At the rev-vdW-DF2 level, *AlCl$_{2}$ → *AlCl + *Cl over Ni(111) (remark: this method missed its lab check) shows an activation barrier from the adsorbed reactant of 0.10 eV.